Computed values

r2SCAN with semicore states predicts that an O atom (bonded to 4 In at 2.05 to 2.30 Å) in In-Ga-Zn oxide (amorphous, 10:1:1 metal atomic ratio) (defect-free, quenched sample 4) (remark: such values missed their lab check; a learned potential made the glass) has a C_Q (e²qQ/h) of ¹⁷O of 1.81 MHz. HSE06 on r2SCAN geometries gives an O atom (bonded to 1 In and 2 Ga; 2.51 Å from the defect) at an O vacancy (charge +2; the missing O was bonded to 2 In and 2 Ga; nearest metals In at 2.3 Å, Ga at 2.5 Å, In at 2.6 Å, Ga at 3.0 Å and Ga at 3.3 Å) in low-density amorphous InGaZnO₄ (5.53 g/cm³) (remark: such values missed their lab check; a learned potential made the glass) a C_Q (e²qQ/h) of ¹⁷O of 5.21 MHz. LAK on r2SCAN geometries gives an O atom (neighbours In at 2.04 Å (which has 5 O), In at 2.07 Å (5 O), In at 2.16 Å (5 O); 2.89 Å from the defect) at an O vacancy (charge 0; the missing O was bonded to 4 In; nearest metals In at 1.6 Å, In at 2.1 Å, In at 2.1 Å and In at 2.7 Å) in a-In₂O₃ (remark: such values missed their lab check; a learned potential made the glass; it may ionize in a larger cell) a C_Q (e²qQ/h) of ¹⁷O of 3.90 MHz and a η (EFG) of 0.19. r2SCAN gives an O atom (bonded to 3 In and 1 Ga; 2.91 Å from the defect) at an O vacancy holding two H (charge +2; as one H on metal and a hydroxyl; the missing O was bonded to 3 In; nearest metals In at 1.8 Å, In at 2.2 Å, In at 2.3 Å, In at 3.7 Å and In at 3.7 Å) in amorphous In-Ga oxide (In:Ga = 3:1) (remark: such values missed their lab check; a learned potential made the glass) a C_Q (e²qQ/h) of ¹⁷O of 3.22 MHz and a η (EFG) of 0.84. HSE06 on r2SCAN geometries gives an O atom (bonded to 2 Ga and 2 Zn at 1.95 to 2.05 Å) in In-Ga-Zn oxide (amorphous, 1:3:2 metal atomic ratio) (defect-free, quenched sample 1) (remark: such values missed their lab check; a learned potential made the glass) a C_Q (e²qQ/h) of ¹⁷O of -2.20 MHz. LAK on r2SCAN geometries gives an O atom (bonded to 4 In; 3.24 Å from the defect) at interstitial H (charge -1; as a hydroxyl; nearest metals In at 2.5 Å, In at 2.7 Å, Zn at 2.8 Å, Zn at 2.8 Å and In at 2.9 Å) in In-Ga-Zn oxide (amorphous, 2:1:1 metal atomic ratio) (remark: such values missed their lab check; a learned potential made the glass; the structure isn't a minimum in HSE06; metals trap two of the electrons, and in HSE06 such forms are almost never as stable as charge +1; includes a lasting rearrangement of the glass) a C_Q (e²qQ/h) of ¹⁷O of -1.03 MHz. r2SCAN with semicore states gives an O atom (bonded to 1 Ga and 2 Zn at 1.82 to 1.97 Å) (the lower in coupling of 2 such) in amorphous ternary oxide containing gallium and zinc in a mole ratio of 1 to 5 (defect-free, quenched sample 1) (remark: such values missed their lab check; a learned potential made the glass) a C_Q (e²qQ/h) of ¹⁷O of 5.24 MHz. r2SCAN predicts that an O atom (bonded to 3 Ga at 1.80 to 1.98 Å) in a-Ga₂O₃ (defect-free, quenched sample 3) (remark: such values missed their lab check; a learned potential made the glass) has a C_Q (e²qQ/h) of ¹⁷O of 4.82 MHz and a η (EFG) of 0.68. r2SCAN with semicore states predicts that an O atom (bonded to 2 Ga and 1 Zn at 1.82 to 1.96 Å) in amorphous ternary oxide containing gallium and zinc in a mole ratio of 1 to 1 (defect-free, quenched sample 1) (remark: such values missed their lab check; a learned potential made the glass) has a C_Q (e²qQ/h) of ¹⁷O of 5.60 MHz. r2SCAN predicts that an O atom (bonded to 1 In and 2 Ga; 3.21 Å from the defect) at an O vacancy (charge +2; the missing O was bonded to 2 In and 1 Ga; nearest metals In at 2.1 Å, In at 2.7 Å, Ga at 3.0 Å, Ga at 3.1 Å and Ga at 3.2 Å) in amorphous ternary oxide containing indium and gallium in a mole ratio of 1 to 1 (remark: such values missed their lab check; a learned potential made the glass; includes a lasting rearrangement of the glass) has a C_Q (e²qQ/h) of ¹⁷O of 4.82 MHz and a η (EFG) of 0.86. HSE06 on r2SCAN geometries predicts that an O atom (bonded to 4 In at 2.06 to 2.51 Å) in amorphous In-Ga-Zn oxide (In:Ga:Zn = 3:1:1) (defect-free, quenched sample 3) (remark: such values missed their lab check; a learned potential made the glass) has a C_Q (e²qQ/h) of ¹⁷O of 2.85 MHz. r2SCAN with semicore states predicts that an O atom (bonded to 4 In at 2.13 to 2.25 Å) in amorphous In-Zn oxide (In:Zn = 5:1) (defect-free, quenched sample 1) (remark: such values missed their lab check; a learned potential made the glass) has a C_Q (e²qQ/h) of ¹⁷O of -1.34 MHz. r2SCAN predicts that an O atom (bonded to 4 In; 3.18 Å from the defect) at an O vacancy (charge +2; the missing O was bonded to 3 In; nearest metals In at 2.1 Å, In at 2.2 Å, In at 2.6 Å, In at 2.7 Å and Zn at 3.6 Å) in amorphous In-Ga-Zn oxide (In:Ga:Zn = 3:1:2) (remark: such values missed their lab check; a learned potential made the glass) has a C_Q (e²qQ/h) of ¹⁷O of 1.86 MHz and a η (EFG) of 0.78.